Calculations on interstitial O near the SiO2/4H-SiC interfaces on both polar faces (0.4 Å into the amorphous SiO2 from interface 2, the C face, (000-1), of 4H-SiC against SiO2, bonded to 1 C + 1 Si at charge +1, bonded to 3 Si at charge -2) with HISS (remark: one site in one model; one charge is only metastable; the same calculation in HSE06 missed its lab check) yield a thermodynamic transition level ε(+1/0) relative to the 4H-SiC valence band maximum of -1.03 eV, a thermodynamic transition level ε(0/-1) relative to the 4H-SiC valence band maximum of 4.13 eV and a thermodynamic transition level ε(0/-2) relative to the 4H-SiC valence band maximum of 3.69 eV.